Relaxed structures from a DFT study of an adlayer of RuCp on Al/Ru-terminated RuAl(110)

They can include metastable forms and reference structures, such as a clean host or a free molecule. Learned potentials proposed many of the starting structures, and made any amorphous part.

A slab (Al56C20H20Ru60), relaxed in rev-vdW-DF2 with the first 56 atoms held:
156
Lattice="14.6617 0 0 -4.8872 12.0953 0 0 0 25" pbc="T T F"
Al 3.665 0 6
Al 10.996 0 6
Ru 1.222 0.864 6
Ru 8.553 0.864 6
Al 6.109 1.728 6
Al 13.44 1.728 6
Ru 3.665 2.592 6
Ru 10.996 2.592 6
Al 1.222 3.456 6
Al 8.553 3.456 6
Ru -1.222 4.32 6
Ru 6.109 4.32 6
Al 3.665 5.184 6
Al 10.996 5.184 6
Ru 1.222 6.048 6
Ru 8.553 6.048 6
Al -1.222 6.912 6
Al 6.109 6.912 6
Ru 3.665 7.776 6
Ru 10.996 7.776 6
Al 1.222 8.639 6
Al 8.553 8.639 6
Ru -1.222 9.503 6
Ru 6.109 9.503 6
Al -3.665 10.367 6
Al 3.665 10.367 6
Ru 1.222 11.231 6
Ru 8.553 11.231 6
Al 0 0 8.116
Al 7.331 0 8.116
Ru 4.887 0.864 8.116
Ru 12.218 0.864 8.116
Al 2.444 1.728 8.116
Al 9.774 1.728 8.116
Ru 0 2.592 8.116
Ru 7.331 2.592 8.116
Al 4.887 3.456 8.116
Al 12.218 3.456 8.116
Ru 2.444 4.32 8.116
Ru 9.774 4.32 8.116
Al 0 5.184 8.116
Al 7.331 5.184 8.116
Ru -2.444 6.048 8.116
Ru 4.887 6.048 8.116
Al 2.444 6.912 8.116
Al 9.774 6.912 8.116
Ru 0 7.776 8.116
Ru 7.331 7.776 8.116
Al -2.444 8.639 8.116
Al 4.887 8.639 8.116
Ru 2.444 9.503 8.116
Ru 9.774 9.503 8.116
Al 0 10.367 8.116
Al 7.331 10.367 8.116
Ru -2.444 11.231 8.116
Ru 4.887 11.231 8.116
Al 3.669 0.001 10.098
Al 8.509 8.613 10.149
Al 3.666 10.368 10.097
Al 11.003 0.004 10.206
Ru 1.223 0.845 10.241
Al 6.118 1.724 10.212
Al 13.472 1.746 10.15
Ru 3.679 2.585 10.237
Ru 11.006 2.575 10.246
Al 1.222 3.453 10.204
Al 8.584 3.471 10.162
Ru -1.224 4.316 10.198
Ru 6.113 4.306 10.245
Al 3.663 5.183 10.204
Al 10.998 5.186 10.215
Ru 8.555 6.045 10.197
Ru 1.214 6.072 10.248
Al -1.269 6.884 10.152
Al 6.112 6.92 10.205
Ru 3.653 7.78 10.244
Ru 10.979 7.801 10.243
Al 1.223 8.652 10.198
Ru 6.102 9.527 10.237
Al -3.659 10.371 10.198
Ru 8.554 0.861 10.292
Ru -1.219 9.491 10.303
Ru 1.218 11.231 10.289
Ru 8.556 11.221 10.301
Ru 4.793 0.828 12.303
Ru 12.287 0.916 12.317
Al 2.371 1.788 12.339
Ru -0.057 2.599 12.304
Ru 7.364 2.655 12.332
Ru 2.413 4.332 12.295
Ru 9.738 4.334 12.305
Al -0.021 5.142 12.348
Al 7.331 5.233 12.348
Ru -2.425 6.05 12.309
Ru 4.899 6.059 12.296
Ru -0.039 7.713 12.276
Ru 7.375 7.778 12.31
Ru 9.723 9.447 12.274
Ru 2.547 9.553 12.3
Ru 4.816 11.176 12.288
Ru -2.347 11.285 12.301
Al 0.022 0.033 12.424
Al 7.287 0.049 12.437
Al 9.771 1.776 12.408
Al 4.825 3.518 12.388
Al 12.181 3.509 12.356
Al 2.493 6.876 12.427
Al 9.797 6.87 12.352
Al -2.448 8.612 12.439
Al 4.959 8.595 12.352
Al 7.307 10.354 12.435
Al 0.036 10.348 12.458
Ru 10.934 0.123 14.114
Ru 5.945 1.934 14.132
Ru 1.288 8.585 14.093
Ru -3.666 10.444 14.097
H 8.268 0.249 15.343
H 3.548 3.228 15.289
H 8.633 9.331 15.543
H 8.977 12.029 15.462
H 9.859 2.42 15.576
C 4.469 2.747 15.616
C 9.304 0.233 15.668
H 5.921 4.47 15.676
H 0.902 6.12 15.743
C 9.734 11.291 15.711
H 3.881 0.594 15.825
C 10.158 1.39 15.762
C 5.731 3.409 15.824
H -1.06 7.972 15.832
C 9.551 9.872 15.762
C 4.637 1.366 15.922
C 1.037 7.191 15.871
C 0.005 8.166 15.925
H 4.875 10.148 15.944
H 3.279 7.394 15.958
C 2.301 7.87 15.978
C 10.816 9.285 16.048
C 0.629 9.454 16.041
C 5.196 11.185 15.979
C -3.561 11.58 16.042
H 1.753 0.481 16.109
H 11.02 8.219 16.118
C 2.044 9.264 16.12
H 0.125 10.416 16.073
C 11.454 0.95 16.171
C 6.674 2.433 16.244
H 2.783 10.05 16.228
C -2.893 10.342 16.242
C 6.005 1.164 16.275
H 12.318 1.588 16.339
C 6.525 11.623 16.275
H 7.716 2.611 16.489
H -1.852 10.209 16.512
H 6.452 0.218 16.569
H 7.342 10.977 16.575

A slab (Al56C25H25Ru61), relaxed in rev-vdW-DF2 with the first 56 atoms held:
167
Lattice="14.6617 0 0 -4.8872 12.0953 0 0 0 25" pbc="T T F"
Al 3.665 0 6
Al 10.996 0 6
Ru 1.222 0.864 6
Ru 8.553 0.864 6
Al 6.109 1.728 6
Al 13.44 1.728 6
Ru 3.665 2.592 6
Ru 10.996 2.592 6
Al 1.222 3.456 6
Al 8.553 3.456 6
Ru -1.222 4.32 6
Ru 6.109 4.32 6
Al 3.665 5.184 6
Al 10.996 5.184 6
Ru 1.222 6.048 6
Ru 8.553 6.048 6
Al -1.222 6.912 6
Al 6.109 6.912 6
Ru 3.665 7.776 6
Ru 10.996 7.776 6
Al 1.222 8.639 6
Al 8.553 8.639 6
Ru -1.222 9.503 6
Ru 6.109 9.503 6
Al -3.665 10.367 6
Al 3.665 10.367 6
Ru 1.222 11.231 6
Ru 8.553 11.231 6
Al 0 0 8.116
Al 7.331 0 8.116
Ru 4.887 0.864 8.116
Ru 12.218 0.864 8.116
Al 2.444 1.728 8.116
Al 9.774 1.728 8.116
Ru 0 2.592 8.116
Ru 7.331 2.592 8.116
Al 4.887 3.456 8.116
Al 12.218 3.456 8.116
Ru 2.444 4.32 8.116
Ru 9.774 4.32 8.116
Al 0 5.184 8.116
Al 7.331 5.184 8.116
Ru -2.444 6.048 8.116
Ru 4.887 6.048 8.116
Al 2.444 6.912 8.116
Al 9.774 6.912 8.116
Ru 0 7.776 8.116
Ru 7.331 7.776 8.116
Al -2.444 8.639 8.116
Al 4.887 8.639 8.116
Ru 2.444 9.503 8.116
Ru 9.774 9.503 8.116
Al 0 10.367 8.116
Al 7.331 10.367 8.116
Ru -2.444 11.231 8.116
Ru 4.887 11.231 8.116
Al 3.672 0.011 10.098
Al 8.509 8.61 10.142
Al 3.676 10.375 10.143
Al 6.118 1.723 10.217
Al 13.468 1.742 10.182
Ru 3.688 2.583 10.236
Al 1.236 3.455 10.175
Al 8.583 3.468 10.158
Ru -1.226 4.298 10.207
Ru 6.118 4.302 10.245
Al 3.669 5.183 10.202
Al 10.995 5.179 10.211
Ru 8.557 6.042 10.199
Ru 1.222 6.079 10.224
Al -1.255 6.891 10.15
Al 6.114 6.917 10.201
Ru 3.652 7.78 10.227
Ru 10.98 7.794 10.246
Al 1.22 8.656 10.212
Ru 6.117 9.521 10.219
Al -3.659 10.36 10.189
Al 6.092 12.079 10.193
Ru 1.211 0.839 10.267
Ru 8.549 0.87 10.272
Ru 11.002 2.567 10.258
Ru -1.219 9.509 10.296
Ru 1.22 11.236 10.277
Ru 8.564 11.235 10.332
Ru 4.811 0.812 12.321
Ru 12.236 0.89 12.331
Al 2.395 1.776 12.335
Ru -0.026 2.611 12.342
Ru 7.388 2.636 12.331
Ru 2.415 4.304 12.277
Ru 9.724 4.32 12.3
Al -0.001 5.168 12.261
Al 7.33 5.233 12.344
Ru -2.427 6.068 12.285
Ru 4.909 6.058 12.29
Ru -0.047 7.723 12.313
Ru 7.36 7.792 12.309
Al 4.943 8.617 12.296
Ru 2.516 9.532 12.321
Ru 9.696 9.452 12.271
Ru 4.875 11.209 12.323
Ru -2.367 11.293 12.269
Al 7.313 0.016 12.42
Al 9.782 1.715 12.437
Al 4.834 3.512 12.395
Al 12.156 3.518 12.375
Al 2.497 6.85 12.378
Al 9.78 6.865 12.359
Al -2.444 8.612 12.421
Al -0.008 0.047 12.546
Al 0.05 10.33 12.456
Al 7.296 10.377 12.471
Ru 5.963 1.935 14.137
Ru 1.359 8.372 14.143
Ru -3.644 10.318 14.064
Ru 11.139 0.108 14.39
Ru 13.042 2.093 14.392
H 4.017 10.224 14.658
H -1.914 5.014 14.791
H 0.626 4.045 14.928
C -1.589 4.114 15.319
H 2.444 5.868 15.268
C 4.693 10.828 15.258
H 8.459 0.661 15.402
H 3.643 3.29 15.364
C -0.253 3.622 15.407
H 6.033 4.544 15.548
H 6.481 9.498 15.548
C 2.071 6.838 15.596
H 3.949 8.071 15.614
C 9.332 0.075 15.675
C 4.581 2.823 15.662
C 5.988 10.451 15.729
C 5.853 3.492 15.763
C 2.878 8.012 15.793
H -1.257 10.495 15.782
H 1.887 0.444 15.876
H -0.119 6.472 15.948
H -2.671 8.179 15.881
C -3.087 9.184 15.926
C -2.333 10.408 15.904
C -3.254 11.486 15.944
H 4.008 0.687 16.046
C 4.767 1.46 16.029
C 0.727 7.152 15.968
H 9.362 8.808 16.044
C 10.187 9.516 16.025
C 10.079 10.939 15.993
H 9.162 11.522 15.955
C 12.222 3.248 16.085
C -0.28 2.436 16.192
C 6.82 2.536 16.173
H 11.153 3.393 16.221
C 2.026 9.055 16.239
C 6.154 1.271 16.305
H 7.878 2.73 16.328
C 0.695 8.528 16.331
C 10.439 0.506 16.47
H 0.58 1.828 16.454
H 2.326 10.074 16.466
C 6.507 11.539 16.505
H 6.614 0.333 16.606
C 13.042 2.22 16.64
H -0.177 9.067 16.682
H 10.511 1.461 16.98
H 7.442 11.519 17.054
H 12.735 1.44 17.325

A slab (Al56C25H25Ru61), relaxed in rev-vdW-DF2 with the first 56 atoms held:
167
Lattice="14.6617 0 0 -4.8872 12.0953 0 0 0 25" pbc="T T F"
Al 3.665 0 6
Al 10.996 0 6
Ru 1.222 0.864 6
Ru 8.553 0.864 6
Al 6.109 1.728 6
Al 13.44 1.728 6
Ru 3.665 2.592 6
Ru 10.996 2.592 6
Al 1.222 3.456 6
Al 8.553 3.456 6
Ru -1.222 4.32 6
Ru 6.109 4.32 6
Al 3.665 5.184 6
Al 10.996 5.184 6
Ru 1.222 6.048 6
Ru 8.553 6.048 6
Al -1.222 6.912 6
Al 6.109 6.912 6
Ru 3.665 7.776 6
Ru 10.996 7.776 6
Al 1.222 8.639 6
Al 8.553 8.639 6
Ru -1.222 9.503 6
Ru 6.109 9.503 6
Al -3.665 10.367 6
Al 3.665 10.367 6
Ru 1.222 11.231 6
Ru 8.553 11.231 6
Al 0 0 8.116
Al 7.331 0 8.116
Ru 4.887 0.864 8.116
Ru 12.218 0.864 8.116
Al 2.444 1.728 8.116
Al 9.774 1.728 8.116
Ru 0 2.592 8.116
Ru 7.331 2.592 8.116
Al 4.887 3.456 8.116
Al 12.218 3.456 8.116
Ru 2.444 4.32 8.116
Ru 9.774 4.32 8.116
Al 0 5.184 8.116
Al 7.331 5.184 8.116
Ru -2.444 6.048 8.116
Ru 4.887 6.048 8.116
Al 2.444 6.912 8.116
Al 9.774 6.912 8.116
Ru 0 7.776 8.116
Ru 7.331 7.776 8.116
Al -2.444 8.639 8.116
Al 4.887 8.639 8.116
Ru 2.444 9.503 8.116
Ru 9.774 9.503 8.116
Al 0 10.367 8.116
Al 7.331 10.367 8.116
Ru -2.444 11.231 8.116
Ru 4.887 11.231 8.116
Al 8.547 3.447 10.114
Al -1.234 6.898 10.102
Al 3.682 10.38 10.13
Al 10.97 0 10.186
Ru 1.199 0.871 10.211
Al 6.126 1.726 10.214
Al 13.459 1.74 10.179
Ru 3.698 2.58 10.225
Al 1.236 3.477 10.162
Ru 6.106 4.308 10.241
Al 3.662 5.182 10.204
Al 11 5.194 10.207
Ru 8.57 6.041 10.236
Ru 1.216 6.082 10.242
Al 6.113 6.915 10.19
Ru 3.647 7.773 10.236
Ru 10.99 7.768 10.246
Al 8.544 8.638 10.201
Al 1.229 8.656 10.198
Ru -1.201 9.485 10.241
Ru 6.12 9.52 10.216
Al -3.658 10.369 10.2
Al -1.26 12.07 10.154
Ru 8.551 0.868 10.272
Ru 11.013 2.605 10.331
Ru -1.249 4.302 10.269
Ru 1.212 11.239 10.294
Ru 8.537 11.243 10.273
Ru 4.831 0.837 12.3
Ru 12.236 0.861 12.329
Al 2.436 1.735 12.264
Ru 0.014 2.595 12.309
Ru 7.394 2.642 12.339
Ru 2.409 4.308 12.276
Ru 9.73 4.271 12.28
Al 0.009 5.154 12.333
Al 7.314 5.221 12.331
Ru -2.385 6.099 12.313
Ru 4.896 6.07 12.294
Ru -0.067 7.73 12.263
Ru 7.307 7.785 12.302
Al 4.911 8.628 12.295
Ru 2.512 9.546 12.295
Ru 9.771 9.512 12.289
Ru -2.424 11.247 12.296
Ru 4.881 11.212 12.317
Al 7.331 0.027 12.436
Al 4.841 3.526 12.405
Al 2.468 6.867 12.446
Al 9.729 6.963 12.41
Al -2.468 8.69 12.352
Al -4.846 12.071 12.413
Al 9.789 1.684 12.463
Al 7.33 10.34 12.458
Al -0.019 10.365 12.454
Al 12.255 3.454 12.606
Ru 5.964 1.92 14.143
Ru 10.901 5.337 14.118
Ru 1.251 8.616 14.103
Ru 13.554 1.394 14.378
Ru 6.297 12.077 14.391
H 4.156 9.985 14.734
H 1.376 3.074 14.783
H 1.588 0.374 15.015
H 8.448 0.444 15.315
C 0.702 2.417 15.33
C 4.787 10.663 15.302
C 0.809 1.001 15.449
H 3.793 3.527 15.351
H 8.554 6.546 15.48
H 8.827 3.859 15.629
H -1.132 7.682 15.633
C 4.463 12.016 15.626
C 4.626 2.892 15.65
C 9.467 6.005 15.725
H 1.07 6.109 15.7
H 6.622 9.441 15.728
H 3.701 0.853 15.816
H 6.313 4.375 15.799
C 9.603 4.59 15.831
C 1.044 7.187 15.847
C -0.116 8.011 15.83
C 6.08 10.379 15.837
C 4.574 1.49 15.911
C 5.968 3.348 15.9
C -0.493 2.821 15.993
H -0.866 3.84 16.043
C 10.748 6.602 15.989
H 10.96 7.669 15.981
C 0.308 9.368 15.997
H -0.343 10.239 16.003
C 10.976 4.306 16.106
H 3.222 7.693 16.129
C 2.19 8.03 16.062
C 14.374 0.532 16.243
H 11.417 3.315 16.169
C 11.676 5.554 16.24
C 1.731 9.373 16.179
C 5.89 1.068 16.256
C 6.743 2.222 16.279
H 2.358 10.243 16.348
C 10.42 0.455 16.421
H 6.19 0.053 16.501
H -1.933 5.681 16.479
H 9.337 11.59 16.526
C 13.572 1.664 16.591
H 7.794 2.226 16.553
C 6.518 11.528 16.563
H 10.444 1.447 16.864
H 12.693 1.67 17.227
H 7.422 11.583 17.154

A slab (Al56C25H25Ru61), relaxed in rev-vdW-DF2 with the first 56 atoms held:
167
Lattice="14.6617 0 0 -4.8872 12.0953 0 0 0 25" pbc="T T F"
Al 3.665 0 6
Al 10.996 0 6
Ru 1.222 0.864 6
Ru 8.553 0.864 6
Al 6.109 1.728 6
Al 13.44 1.728 6
Ru 3.665 2.592 6
Ru 10.996 2.592 6
Al 1.222 3.456 6
Al 8.553 3.456 6
Ru -1.222 4.32 6
Ru 6.109 4.32 6
Al 3.665 5.184 6
Al 10.996 5.184 6
Ru 1.222 6.048 6
Ru 8.553 6.048 6
Al -1.222 6.912 6
Al 6.109 6.912 6
Ru 3.665 7.776 6
Ru 10.996 7.776 6
Al 1.222 8.639 6
Al 8.553 8.639 6
Ru -1.222 9.503 6
Ru 6.109 9.503 6
Al -3.665 10.367 6
Al 3.665 10.367 6
Ru 1.222 11.231 6
Ru 8.553 11.231 6
Al 0 0 8.116
Al 7.331 0 8.116
Ru 4.887 0.864 8.116
Ru 12.218 0.864 8.116
Al 2.444 1.728 8.116
Al 9.774 1.728 8.116
Ru 0 2.592 8.116
Ru 7.331 2.592 8.116
Al 4.887 3.456 8.116
Al 12.218 3.456 8.116
Ru 2.444 4.32 8.116
Ru 9.774 4.32 8.116
Al 0 5.184 8.116
Al 7.331 5.184 8.116
Ru -2.444 6.048 8.116
Ru 4.887 6.048 8.116
Al 2.444 6.912 8.116
Al 9.774 6.912 8.116
Ru 0 7.776 8.116
Ru 7.331 7.776 8.116
Al -2.444 8.639 8.116
Al 4.887 8.639 8.116
Ru 2.444 9.503 8.116
Ru 9.774 9.503 8.116
Al 0 10.367 8.116
Al 7.331 10.367 8.116
Ru -2.444 11.231 8.116
Ru 4.887 11.231 8.116
Al -1.261 6.884 10.149
Al 8.504 8.608 10.141
Al 3.68 10.38 10.135
Al -1.239 12.09 10.105
Al 6.128 1.73 10.21
Al 13.463 1.744 10.172
Ru 3.693 2.575 10.236
Al 1.245 3.463 10.163
Al 8.583 3.468 10.158
Ru -1.225 4.296 10.207
Al 3.668 5.179 10.205
Al 10.996 5.181 10.212
Ru 8.553 6.039 10.198
Ru 1.223 6.085 10.227
Al 6.11 6.916 10.202
Ru 3.652 7.778 10.234
Ru 10.976 7.802 10.241
Al 1.225 8.659 10.202
Ru 6.113 9.52 10.217
Al -3.641 10.37 10.198
Al 6.094 12.08 10.19
Ru 1.199 0.846 10.266
Ru 8.553 0.872 10.275
Ru 11.005 2.57 10.266
Ru 6.116 4.306 10.251
Ru -1.215 9.493 10.297
Ru 1.211 11.239 10.286
Ru 8.573 11.233 10.335
Ru 9.706 9.462 12.245
Ru 4.807 0.813 12.279
Ru 12.252 0.887 12.32
Al 2.399 1.765 12.326
Ru -0.012 2.619 12.309
Ru 7.394 2.647 12.345
Ru 2.411 4.305 12.276
Ru 9.726 4.318 12.306
Al -0.008 5.177 12.262
Ru -2.433 6.065 12.287
Ru 4.903 6.058 12.298
Al 9.776 6.869 12.34
Ru -0.036 7.725 12.293
Ru 7.355 7.787 12.305
Al 4.942 8.617 12.308
Ru 2.524 9.543 12.302
Ru 4.88 11.211 12.325
Ru -2.375 11.28 12.333
Al 7.319 0.028 12.416
Al 9.795 1.716 12.445
Al 4.837 3.512 12.411
Al 12.164 3.517 12.404
Al 7.328 5.235 12.357
Al 2.492 6.855 12.411
Al -2.438 8.61 12.425
Al 0.031 10.337 12.471
Al 7.296 10.368 12.451
Al 0.015 0.049 12.579
Ru 5.982 1.883 14.124
Ru 1.336 8.492 14.126
Ru -3.647 10.281 14.111
Ru 11.175 0.111 14.384
Ru 13.142 2.023 14.376
H 3.878 10.475 14.609
H 0.842 3.837 14.817
H -1.643 4.935 14.927
C 4.609 10.996 15.225
H 3.413 2.788 15.302
H 8.6 0.943 15.427
C -0.018 3.44 15.353
C -1.327 4.002 15.396
H 8.591 9.086 15.426
H 1.421 5.88 15.55
H 6.218 9.457 15.49
C 4.38 2.406 15.626
H 10.889 7.687 15.611
H 4.069 0.188 15.665
C 9.4 0.254 15.68
C 9.56 9.49 15.704
C 5.847 10.46 15.692
C 4.718 1.042 15.843
H 5.603 4.29 15.805
C 1.41 6.944 15.767
H 3.604 7.457 15.76
C 10.774 8.755 15.789
C 5.548 3.207 15.885
C 2.573 7.784 15.882
C 9.867 10.866 15.937
H 9.163 11.689 15.852
H -0.772 7.397 15.961
C 0.257 7.744 15.998
C -0.046 2.208 16.066
C -2.837 9.668 16.136
C 6.1 0.989 16.203
H 0.799 1.539 16.192
C 12.502 3.137 16.18
C 0.704 9.088 16.217
C 2.132 9.098 16.192
C -3.396 10.969 16.249
C 6.603 2.332 16.266
H -1.801 9.398 16.294
H 6.663 0.085 16.422
H 11.457 3.328 16.407
H 0.086 9.959 16.414
H 2.763 9.961 16.369
C 10.547 0.53 16.486
H 7.612 2.632 16.536
C 6.49 11.463 16.488
H -2.858 11.876 16.513
C 13.303 2.035 16.612
H 10.728 1.454 17.023
H 7.424 11.326 17.023
H 13.001 1.232 17.273

A slab (Al56C25H25Ru61), relaxed in rev-vdW-DF2 with the first 56 atoms held:
167
Lattice="14.6617 0 0 -4.8872 12.0953 0 0 0 25" pbc="T T F"
Al 3.665 0 6
Al 10.996 0 6
Ru 1.222 0.864 6
Ru 8.553 0.864 6
Al 6.109 1.728 6
Al 13.44 1.728 6
Ru 3.665 2.592 6
Ru 10.996 2.592 6
Al 1.222 3.456 6
Al 8.553 3.456 6
Ru -1.222 4.32 6
Ru 6.109 4.32 6
Al 3.665 5.184 6
Al 10.996 5.184 6
Ru 1.222 6.048 6
Ru 8.553 6.048 6
Al -1.222 6.912 6
Al 6.109 6.912 6
Ru 3.665 7.776 6
Ru 10.996 7.776 6
Al 1.222 8.639 6
Al 8.553 8.639 6
Ru -1.222 9.503 6
Ru 6.109 9.503 6
Al -3.665 10.367 6
Al 3.665 10.367 6
Ru 1.222 11.231 6
Ru 8.553 11.231 6
Al 0 0 8.116
Al 7.331 0 8.116
Ru 4.887 0.864 8.116
Ru 12.218 0.864 8.116
Al 2.444 1.728 8.116
Al 9.774 1.728 8.116
Ru 0 2.592 8.116
Ru 7.331 2.592 8.116
Al 4.887 3.456 8.116
Al 12.218 3.456 8.116
Ru 2.444 4.32 8.116
Ru 9.774 4.32 8.116
Al 0 5.184 8.116
Al 7.331 5.184 8.116
Ru -2.444 6.048 8.116
Ru 4.887 6.048 8.116
Al 2.444 6.912 8.116
Al 9.774 6.912 8.116
Ru 0 7.776 8.116
Ru 7.331 7.776 8.116
Al -2.444 8.639 8.116
Al 4.887 8.639 8.116
Ru 2.444 9.503 8.116
Ru 9.774 9.503 8.116
Al 0 10.367 8.116
Al 7.331 10.367 8.116
Ru -2.444 11.231 8.116
Ru 4.887 11.231 8.116
Al 8.505 8.604 10.128
Al 3.677 10.388 10.142
Al 3.69 0.024 10.169
Al 6.085 1.694 10.164
Al 13.461 1.75 10.169
Ru 3.665 2.594 10.195
Al 1.238 3.467 10.161
Al 8.543 3.453 10.209
Ru -1.22 4.296 10.211
Ru 6.119 4.305 10.239
Al 3.671 5.181 10.201
Al 11.032 5.209 10.158
Ru 8.559 6.018 10.224
Ru 1.225 6.076 10.227
Al -1.252 6.894 10.158
Al 6.105 6.915 10.202
Ru 3.646 7.78 10.23
Ru 10.98 7.813 10.228
Al 1.217 8.646 10.213
Ru 6.112 9.521 10.212
Al -3.639 10.378 10.195
Ru 1.222 11.208 10.237
Al 6.094 12.073 10.183
Ru 1.207 0.847 10.278
Ru 8.571 0.894 10.274
Ru 10.977 2.575 10.338
Ru -1.212 9.513 10.293
Ru 8.573 11.243 10.347
Ru 9.672 9.468 12.24
Ru 4.878 0.872 12.315
Ru 12.231 0.893 12.306
Al 2.458 1.74 12.345
Ru 0.021 2.609 12.307
Ru 7.262 2.551 12.319
Al 4.847 3.462 12.343
Ru 2.433 4.278 12.277
Ru 9.827 4.356 12.298
Al 0.005 5.177 12.271
Ru -2.428 6.047 12.288
Ru 4.885 6.051 12.293
Al 9.785 6.902 12.3
Ru -0.043 7.734 12.321
Ru 7.346 7.822 12.289
Al 4.923 8.619 12.293
Ru 2.511 9.534 12.309
Ru 4.871 11.23 12.325
Ru -2.396 11.277 12.334
Al 2.422 12.092 12.332
Al 12.233 3.5 12.438
Al 7.293 5.267 12.362
Al 2.475 6.84 12.397
Al -2.437 8.596 12.384
Al 0.037 10.38 12.459
Al 7.281 10.384 12.458
Al 0.007 0.039 12.615
Al 9.753 1.717 12.628
Ru 8.37 3.722 14.114
Ru -3.638 10.153 14.086
Ru 1.356 8.421 14.15
Ru 11.255 0.007 14.386
Ru 13.21 1.93 14.366
H 4.076 10.215 14.67
H 0.832 3.888 14.773
H -1.712 4.792 15.072
C 0.032 3.397 15.324
H 7.952 6.398 15.334
H 10.67 7.476 15.341
H 6.55 9.286 15.251
C 4.829 10.723 15.271
H 2.204 5.899 15.438
C -1.307 3.863 15.475
H 5.884 4.667 15.453
H -1.575 8.639 15.456
C 8.022 5.352 15.632
H 3.938 7.956 15.588
C 10.857 8.506 15.637
C 6.137 10.241 15.576
C 6.918 4.431 15.699
C 1.943 6.923 15.699
C -2.511 9.126 15.711
H 8.695 0.559 15.753
C 2.872 8.019 15.794
C 4.685 12.019 15.85
H 1.03 1.514 15.979
C 0.134 2.13 15.962
C 9.202 4.662 16.029
H 8.808 9.324 15.97
C 9.882 9.479 15.971
C 7.419 3.172 16.124
H 10.204 5.078 16.079
H -0.259 6.808 16.115
C 0.65 7.402 16.069
C -2.687 10.48 16.126
C 2.144 9.172 16.185
C -4.095 10.708 16.241
H 6.836 2.264 16.257
C 12.64 2.908 16.271
C 8.836 3.305 16.291
C 0.771 8.8 16.329
H 2.542 10.169 16.341
H -1.904 11.221 16.263
C 6.791 11.224 16.387
H -4.567 11.644 16.514
C 10.778 0.223 16.562
C 13.536 1.84 16.581
H 9.512 2.514 16.593
H 11.611 3.019 16.593
H -0.023 9.472 16.64
H 7.783 11.128 16.814
H 13.323 0.985 17.214
H 10.962 1.101 17.17
